Computed values

formula; symmetry; functional; result
Al2P4S13; #2; r²SCAN+rVV10 shifted to the HSE06 gap; "refractive index at 589 nm for light polarized at 51° to a 2.21; principal index of refraction at λ = 589 nm with vibration direction 33° from c 2.44; refractive index n at 35° from [010] (λ = 589 nm) 2.45"
Li8AmO6; R-3; r²SCAN shifted to the HSE06 gap; "refractive index for 589 nm light polarised normal to the c axis 1.81; refractive index for 589 nm light polarised parallel to the c-axis 1.90"
Co2P3O10; #11; r²SCAN+U shifted to the HSE06 gap; "nb(589 nm) 1.16; principal index of refraction at λ = 589 nm with vibration direction 30° from c 1.49; refractive index at 589 nm for light polarized at 22° to a 1.97"
Cs2Ce2NpS6; #12; r²SCAN+rVV10 shifted to the HSE06 gap; "refractive index n for 589 nm light polarised normal to (001) 1.97; nb(589 nm) 2.43; index of refraction along a at a wavelength of 589 nm 2.43"
Cs2Rb3PuO6; C2/m; r²SCAN shifted to the HSE06 gap; "refractive index at 589 nm for light polarized at 26° to a 1.94; nb(589 nm) 1.95; principal index of refraction at λ = 589 nm with vibration direction 48° from c 1.95"
Tm2OS2; #14; r²SCAN shifted to the HSE06 gap; "refractive index at 589 nm for light polarized at 48° to a 2.41; principal index of refraction at λ = 589 nm with vibration direction 39° from c 2.48; nb(589 nm) 2.49"
Rb2UAs2S6; #12; r²SCAN+rVV10 shifted to the HSE06 gap; "n(589 nm) nearly ⊥ bc 2.47; principal index of refraction at λ = 589 nm with vibration direction 3° from c 3.31; nb(589 nm) 3.35"
SrAg2SnSe2S2; #5; r²SCAN+rVV10 shifted to the HSE06 gap; "refractive index at 589 nm normal to the bc plane 2.68; nb(589 nm) 3.05; refractive index for 589 nm light polarised parallel to the c-axis 3.06"